r2SCAN molecular dynamics run on rearranged form of fluorinated wurtzite ZnO(10-10), with F, recoil ejection of F from the surface, kick along the outward normal to the F atom, which has 3 F-Zn bonds to the surface and lies 1.93 Å below the highest atom, 1.34 nm² cell at 0 K (remark: not checked against measurements; from the kinematics of one elastic head-on hit from behind, so not a sputtering threshold) finished: lowest helium-ion bombardment energy capable of producing the threshold recoil = 12.3 eV, lowest neon-ion bombardment energy capable of producing the threshold recoil = 7.06 eV, lowest argon-ion bombardment energy capable of producing the threshold recoil = 8.07 eV, lowest krypton-ion bombardment energy capable of producing the threshold recoil = 11.7 eV, lowest xenon-ion bombardment energy capable of producing the threshold recoil = 16.0 eV, electron beam energy at the knock-on threshold = 57.8 keV
r2SCAN+rVV10 run on Si(100)-(2×1) surface made up of H–Si–Si–NH2 dimers with all NH2 groups on one side of the row, band of the wag of NH2 bonded to Si (3 modes per cell) at the reacting site before the step N-H* + SiMe3(NMe2) → N-SiMe3* + HNMe2, 1.2 nm² cell finished: intensity-weighted ⟨ν̃_harm⟩ = 532 cm^-1, harmonic wavenumber after deuteration (H → D) = 429 cm^-1
HSE06 run on carbon (C) [Fd-3m, #227], point defect Ag_{C}, charge 0, spin 3/2, about Td symmetry, nucleus: C with 4 C at 1.52 to 1.54 Å, 5.06 Å from the atom with the most spin, mean of 12 alike finished: ¹³C hyperfine A-tensor eigenvalue closest to zero = 1.62 MHz, principal ¹³C hyperfine coupling constant of intermediate magnitude = 1.73 MHz, ¹³C hyperfine tensor eigenvalue with the largest absolute value = 3.05 MHz, core-polarization contribution to the ¹³C isotropic hyperfine coupling constant = -0.33 MHz
r²SCAN run on a-InGaZnO (In:Ga:Zn = 3:1:2), O atom (bonded to 3 In; 2.45 Å from the defect) at an O vacancy holding one H (charge +1; as H on metal; the missing O was bonded to 3 In and 1 Ga; nearest metals Ga at 1.9 Å, In at 2.2 Å, In at 2.3 Å, In at 2.7 Å and Zn at 3.0 Å) (remark: such values missed their lab check; a learned potential made the glass) finished: ¹⁷O quadrupolar coupling constant C_Q = 4.72 MHz, quadrupolar asymmetry parameter ηQ = 0.50
r2SCAN ΔSCF run on a-InGaZnO (In:Ga:Zn = 1:1:2), O atom (of those within 4 Å) whose 1s level changes most at an O vacancy holding one H (charge +1) (remark: not checked against measurements; a learned potential made the glass; some sites include a lasting rearrangement of the glass) finished: 1-standard-deviation spread of the O 1s XPS chemical shift over 24 sites = 0.50 eV
RPBE//rev-vdW-DF2 run on the reaction MoO2Cl2(g) + 4 NH3(g) → MoN(s) + 3 H2(g) + 3/2 N2(g) + 2 HCl(g) + 2 H2O(g) (remark: this method missed its lab check, putting depositions too far uphill) finished: reaction energy (electronic) = 3.52 eV, Gibbs reaction energy at 200 °C, all gases at 1 bar each = 0.76 eV, Gibbs reaction energy at 300 °C, all gases at 1 bar each = 0.37 eV, Gibbs reaction energy at 400 °C, all gases at 1 bar each = -0.04 eV
rev-vdW-DF2 run on hydroxylated α-Al2O3(0001), with 15.3 bridging OH per nm², band of the Al-O stretch of OH bonded to two Al (mixed with the bend of OH bonded to two Al; one mode per cell) at the reacting site after the step O-H* + (O)2HfCl2* → (O)3HfCl* + HCl (earlier: HfCl4 binds at O-H and loses Cl as HCl, then the grafted group loses Cl as HCl to another O-H), 1.4 nm² cell (remark: such values missed their lab check in r2SCAN+rVV10; the product may have lower forms; less sure, as it couples to atoms that were held) finished: harmonic normal-mode frequency = 682 cm^-1
HSE06 on r2SCAN+rVV10 geometries run on unsupported (100) nanosheet comprising 6 cationic layers of c-HfO2 (Fm-3m), with 2 H2O taken up on each face per 25 Å² cell (remark: not checked against measurements; the film left that phase as it relaxed, and what it became depends on the search) finished: slab energy in excess of the bulk crystal and free H2O at 0 K, divided by the total area of both surfaces = -0.506 J/m², formation energy relative to monoclinic P21/c bulk and gas-phase H2O at 0 K = 103.5 meV per cation
harmonic transition-state theory on RPBE//rev-vdW-DF2 run on dissociation of adsorbed HCOOH into adsorbed HCOO and H on CO-precovered Ru(10-15) (8.9 CO per nm²), 1.35 nm² cell (remark: the layer rearranges into a higher form than its reference, and a lower one may exist; the search may have missed a lower arrangement of the layer; the reactant is unbound in this method, so this means little) finished: log10 of the forward rate coefficient in s⁻¹ at 200 °C = 6.7, log10 of the forward rate coefficient in s⁻¹ at 300 °C = 7.7, log10 of the forward rate coefficient in s⁻¹ at 400 °C = 8.5
r2SCAN ΔSCF run on w-aluminum nitride, nearest-neighbor B_{Al}–Li_{Al} pair, charge -2, atom: Li with 4 N at 2.01 to 2.12 Å, part of the defect (remark: such values missed their lab check, which had only other elements) finished: Li 1s XPS chemical shift vs. Li on the Al site (q = -2) = 0.20 eV, initial-state contribution to the Li 1s core-level shift relative to substitutional Li on the Al site in charge state -2 = 0.19 eV, Li 1s XPS shift due to final-state effects (referenced to lithium substituting for aluminum in the -2 charge state) = 0.01 eV
HSE06 on r2SCAN geometries run on amorphous oxide of Ga and Zn in the atomic ratio 5:1, O atom (bonded to 1 Ga and 2 Zn; 3.85 Å from the defect) at an O vacancy holding two H (charge +2; as one H on metal and a hydroxyl; the missing O was bonded to 3 Ga; nearest metals Ga at 1.6 Å, Ga at 2.6 Å, Ga at 3.0 Å, Ga at 3.3 Å and Ga at 3.3 Å) (remark: such values missed their lab check; a learned potential made the glass) finished: ¹⁷O quadrupolar coupling constant C_Q = 5.40 MHz
RPBE on rescaled r2SCAN geometries run on iridium (Ir) [Fm-3m, #225], (111) cleavage with Y replacing Ir atoms at the fracture plane, 3.91 Y per nm² or 1 per 4 primitive cells of the plane, neutral cell, cut between atomic planes 2.22 Å apart (remark: not checked against measurements) finished: change in work of separation per Y solute atom vs. the undoped crystal, without surface relaxation = -0.55 eV, rigid-block cohesive strength estimated at the separation of maximum traction in r2SCAN = 31.9 GPa, peak traction change Δσ_max/σ_max,0 relative to the pure crystal (estimated at the r²SCAN peak opening) = -14.6 %
r2SCAN ΔSCF run on amorphous oxide of In and Ga in the atomic ratio 1:5, In atom (with a share of the trapped electrons; neighbours O at 2.14, 2.16, 2.29 and 2.41 Å; nearest metal Ga at 2.66 Å; 1.81 Å from the defect) at an O vacancy (charge 0; the missing O was bonded to 1 In and 2 Ga; nearest metals In at 1.8 Å, Ga at 1.8 Å, Ga at 3.0 Å, Ga at 3.1 Å and Ga at 3.5 Å) (remark: not checked against measurements; a learned potential made the glass) finished: ΔBE(In 3d) relative to the In mean in the defect-free film = -0.16 eV
r2SCAN ΔSCF on HSE06 geometries run on SiO2/4H-SiC (polar faces), Si atom (bonded to 4 C at 1.84 to 1.92 Å; bonded to the added C; 5.7 Å into the 4H-SiC from the interface at the Si face (0001) of 4H-SiC) at interstitial C (charge +2; 6.8 Å into the 4H-SiC from the interface at the Si face (0001) of 4H-SiC) in a stack (remark: atoms' shifts narrowly missed their lab check; one small model of the interface; the frozen core made Si's shifts 12% too large in test molecules) finished: defect-induced shift in the Si 2p binding energy of the same atom = 1.30 eV
harmonic transition-state theory on r2SCAN+rVV10//rev-vdW-DF2 run on elementary step Nb(CH3)3Cl2* → Nb(CH2)(CH3)2Cl2* + H* on the Si-terminated (10-12) surface of NbSi2 at a preadsorbed Si coverage of 13.7 nm⁻², 1.53 nm² cell (remark: the same calculation in rev-vdW-DF2 missed its lab check on clean surfaces' barriers; the layer has a lower arrangement that the search missed; may be too fast, as any rise to the separated fragments isn't counted) finished: log10 of the probability of reaction per surface impingement from the gas at 300 °C = -8.4
HSE06 ΔSCF on r2SCAN+rVV10 geometries run on bare monoclinic ZrO2(-111), Ti atom (bonded to 4 N, and to 2 O of the surface) of intact adsorbed Ti(NMe2)4, coverage 0.75 per nm² (remark: not checked against measurements; less sure for a transition metal in a compound) finished: core-level Ti 2p3/2 binding-energy shift (relative to Ti bonded to 4 N in gaseous Ti(NMe2)4) = 0.86 eV